[HSE06] a Si vacancy near the interface of Al2O3 on 4H-SiC(0001), 4.0 Å into the 4H-SiC from interface 2, the C face, (000-1), of 4H-SiC against Al2O3, at a site bonded to 4 C (remark: one site in one model; the defect moves or rebonds away from this site; includes a wider rearrangement of the stack; involves a charge that breaks a bond of the interface's own; not converged with the cell's size; a broken-symmetry spin state; this method missed its lab check): defect effective U parameter centered on charge state -1 = -2.31 eV, defect effective U parameter centered on charge state -2 = 2.65 eV
[binary-encounter-Bethe (BEB) theory on G0W0 levels//ωB97X-D3(BJ)] gaseous Se(tBu)2, name: bis(tert-butyl)selenium (remark: not checked against measurements): ionization rate constant K_iz for Maxwellian electrons at T_e = 2 eV = 1.1e-15 m³/s, ionization rate constant K_iz for Maxwellian electrons at T_e = 3 eV = 7.3e-15 m³/s, ionization rate constant K_iz for Maxwellian electrons at T_e = 5 eV = 4.3e-14 m³/s, ionization rate constant K_iz for Maxwellian electrons at T_e = 10 eV = 2.1e-13 m³/s
[r²SCAN] indium gallium oxide (amorphous, 1 In per 2 Ga), O atom (bonded to 2 In and 1 Ga; 3.30 Å from the defect) at interstitial H (charge +1; as a hydroxyl; nearest metals Ga at 2.4 Å, In at 2.6 Å, In at 2.7 Å, In at 3.0 Å and Ga at 3.1 Å) (remark: such values missed their lab check; a learned potential made the glass): ¹⁷O QCC (C_Q) = 5.48 MHz, quadrupolar asymmetry = 0.22
[optB88-vdW on rev-vdW-DF2 geometries] bare WC(0001), ending in W, ordered monolayer of the carboxylic acid C11H5F17O2 (R-COOH → RCOO* + ½ H2, R = 1H,1H,2H,2H-perfluorodecyl), 2.28 molecules per nm², 1 per cell (remark: not checked against measurements; noisy by about 0.05 eV): Φ_bare = 5.10 eV
[PBEsol] hydroxylated monoclinic HfO₂(-111) with terminal and bridging OH densities of 2.3 and 2.3 nm⁻² respectively, band of the skeletal bend at Mo bonded to four F and three O (mixed with the Mo-F stretch of F bonded to Hf and Mo; skeletal bend at Hf bonded to two F and six O; one mode per cell) at the reacting site after the step O-MoF5* + H2O → O-MoF4(OH)* + HF (earlier: MoF6 binds at O-H and loses F as HF), 1.3 nm² cell (remark: such values missed their lab check in r2SCAN+rVV10; other bonds also changed, which the equation doesn't show; the product may have lower forms; less sure, as it couples to atoms that were held): harmonic vibrational frequency = 350 cm-1
[RPBE ΔSCF on r2SCAN+rVV10 geometries] bare (010) surface of NiSi (space group Pnma, b < a and b < c), I atom (bonded to Si, and to Si of the surface) of intact adsorbed SiI4, coverage 0.89 per nm² (remark: not checked against measurements; the thin slab distorts; the surface is metastable, as it has a lower form; partly dissociated, with a bond stretched by over 18%; at best metastable, as a reacted form is lower): I 3d5/2 binding energy shift relative to I bonded to Si in gas-phase SiI₄ (work function of the adsorbate-free surface added) = -2.04 eV
[rev-vdW-DF2] hydroxylated monoclinic ZrO2(-111), with 4.5 bridging OH per nm², band of the Zr-O stretch of O bonded to Hf and Zr (mixed with the antisymmetric Zr-O stretch of O bonded to Hf and three Zr; one mode per cell) at the reacting site before the step O-HfCl3* + H2O → O-HfCl2(OH)* + HCl (earlier: HfCl4 binds at O-H and loses Cl as HCl), 1.3 nm² cell (remark: not checked against measurements; less sure, as it couples to atoms that were held): IR intensity per cell from the dynamic dipole normal to the surface = 20 km/mol
[r2SCAN+rVV10//rev-vdW-DF2] reaction Al(CH3CH(CH2)CH3)3(g) + RuCp2(g) → RuAl(s) + 23/8 CH3C(CH2)CH3(g) + 7/2 CH3CCH(g) (remark: this method missed its lab check, putting depositions too far uphill): ΔE_rxn (electronic) = 5.72 eV, ΔG_rxn (200 °C, each gas at 1 bar) = 1.47 eV, ΔG_rxn (300 °C, each gas at 1 bar) = 0.67 eV, ΔG_rxn (400 °C, each gas at 1 bar) = -0.14 eV
[r²SCAN] O_i in a-In₂O₃, at a site where it rests at charge 0 as a peroxide ion, with O bonded to In at 2.12 Å, In at 2.20 Å, and O bonded to In at 2.17 Å, In at 2.21 Å (remark: a learned potential made the glass; not checked against measurements, and a related check on crystals missed; the RPA puts such levels lower in energy; one site in one model; includes a lasting rearrangement of the glass): (0/2-) defect level below the bottom of the conduction band = 0.76 eV
[HSE06 ΔSCF on r2SCAN geometries] amorphous In-Ga-Zn-O (In:Ga:Zn = 1:4:1), O atom (of those within 4 Å) whose 1s level changes most at an O vacancy holding one H (charge +1) (remark: not checked against measurements; a learned potential made the glass; some sites include a lasting rearrangement of the glass): intersite spread in the chemical shift of the O 1s photoelectron binding energy (1σ, 24 sites) = 0.49 eV
[LC-ωPBE-D3(BJ)/SMD//B3LYP-D4] cleavage of Si(SiH₃)₂(OH)-H at the Si-H bond by OH⁻ in the presence of N(CH₃)₄⁺ in aqueous solution, as a model of silicon, 3 further explicit waters, etchant at 1 mol/L, its parts already together, associative path (remark: this method missed its lab check; no saddle was found, so a constrained structure stands in for it): Gibbs energy of the Si–H cleavage transition state (TS2) at 25 °C measured from the reactants at infinite separation = 45.1 kJ/mol
[PBEsol ΔSCF on r2SCAN+rVV10 geometries] clean β-Ga₂O₃(010) surface, Si atom (in F3Si; bonded to 3 F, and to O of the surface) of reacted SiF4 (split into F3Si (on Ga and O) and F (on Ga)), coverage 0.73 per nm² (remark: its lab check passed, but had no case like this; the surface is metastable, as it has a lower form; other products may be lower): BE(Si 2p3/2) relative to E_vac of the surface prior to adsorption (single-line experimental calibration) = 109.94 eV
[HSE06 on r2SCAN geometries] SiC (space group F-43m), interstitial Li at the perfect screw dislocation, Burgers vector 1/2⟨110⟩, line along ⟨110⟩, core structure: glide set, reconstructed with a double period, one defect per 12.3 Å of line (remark: the same calculation in r2SCAN missed its lab check in Si): binding energy to the dislocation in charge state +1 (positive = attractive) = 0.71 eV
[harmonic transition-state theory on r2SCAN+rVV10//rev-vdW-DF2] bond scission in adsorbed SiFI yielding SiI* + F* on the Si/Ti-terminated (131) plane of the C54 polymorph of TiSi₂ (Miller indices for a < b < c) (remark: the same calculation in rev-vdW-DF2 missed its lab check on barriers): base-10 logarithm of the per-site reverse rate constant in s⁻¹ at 300 °C and unit coverages = 6.2
[PBEsol on HSE06 geometries] Si, Pt_Si-Liᵢ complex, charge -1, spin 1, about Cs symmetry, nucleus: Si with 4 Si at 2.35 to 2.36 Å, 3.82 Å from the atom with the most spin, mean of 2 alike (remark: the ground state is unsure; sensitive to the k-mesh; rough, as it's sensitive to the k-mesh; the isotropic part lacks core polarization): A_iso(²⁹Si) = -9.21 MHz, axial spin-dipolar term b of the ²⁹Si A-tensor (A∥ = a_iso + 2b) = -0.94 MHz
[r²SCAN] amorphous In-Ga-Zn-O (In:Ga:Zn = 1:1:2), Ga atom (bonded to 4 O and 1 H; to 5 O without the defect; 2.02 Å from the defect) at an O vacancy with one H 3.1 Å away (charge -1; as H on metal; the missing O was bonded to 1 In, 1 Ga and 2 Zn; the metals nearest to the vacant site are In at 1.7 Å, In at 2.1 Å, Zn at 2.2 Å, Ga at 2.7 Å and Zn at 3.2 Å) (remark: such values missed their lab check; a learned potential made the glass; metals trap two of the electrons, and in HSE06 such forms are almost never as stable as charge +1; includes a lasting rearrangement of the glass): quadrupole interaction constant C_Q of the ⁷¹Ga nucleus = -28.6 MHz, quadrupolar asymmetry = 0.89
[HSE06 on r2SCAN geometries] gallium zinc oxide (amorphous, 1 Ga per 2 Zn), O atom (bonded to 4 Zn; 3.41 Å from the defect) at an O vacancy (charge 0; the missing O was bonded to 1 Ga and 3 Zn; nearest metals Zn at 1.4 Å, Ga at 1.7 Å, Zn at 1.9 Å, Zn at 2.4 Å and Zn at 3.4 Å) (remark: such values missed their lab check; a learned potential made the glass): ¹⁷O QCC (C_Q) = 3.96 MHz
[HSE06] alpha-Al₂O₃ (space group R-3c), Re_Al defect, charge +1, spin 3/2, about C3 symmetry, nucleus: Al with 6 O at 1.85 to 1.98 Å, 3.53 Å from the atom with the most spin, mean of 3 alike: site spin magnetisation (Voronoi-cell integration) = 0.004 electrons, N_s↑ − N_s↓ in the atom's PAW sphere = 0.001 electrons, atomic p spin population ρ_p (PAW sphere) = 0.002 electrons, d-projected spin magnetization within the atom's PAW sphere = 0.001 electrons
[rev-vdW-DF2] CH₃CH₂I(ads) → C₂H₅(ads) + I(ads) on Ru(0001) at an O precoverage of 9.8 nm⁻², 1.02 nm² cell (remark: not checked against measurements; the layer rearranges into a higher form than its reference, and a lower one may exist): energy of reaction with all species adsorbed separately = -0.60 eV
[r2SCAN+rVV10//rev-vdW-DF2] cyclo[CH2CH2CH2CH2CH] adsorbed on Si-terminated Mo5Si3(110) (remark: the same calculation in rev-vdW-DF2 missed its lab check): reaction energy of formation from gaseous CH₄ and gaseous H₂ = 3.77 eV
[PBE0-D3(BJ)//ωB97X-D3(BJ)] the product complex of the gas-phase ligand exchange Nb(CH3)3Cl2 + BH3 → NbH(CH3)2Cl2 + BH2CH3, singlet (remark: not checked against measurements): H(298 K) − ΣH(free reactants, 298 K) = -165.2 kJ/mol
[HSE06] cubic Y₂O₃, Ti_Y defect, on the Y site with 6 O neighbours at a mean 2.28 Å, net spin 1 μB at charge 0 and 2 μB at charge -1 (remark: from an extrapolated curve; such barriers missed their lab check, and real ones can be far lower): Marcus barrier for electron capture in charge state 0 = 0.13 eV
[optB86b-vdW] bilayer of PtSSe (S-Pt-Se from the bottom) on PtSSe (Se-Pt-S from the bottom) in AcB CbA stacking, sites lettered from the bottom, anions in capitals (remark: not checked against measurements; sensitive to the choice of valence shells): interlayer spacing d (between the facing atomic planes) = 2.947 Å
[rev-vdW-DF2//r2SCAN+rVV10] (111) surface of BaF₂, reaction Ba(HCOO)2* → Ba vacancy + Ba(HCOO)2(g) at a top Ba atom (originally bonded to 7 F), 1.48 nm² cell (remark: not checked against measurements): desorption energy of the etching product = 4.78 eV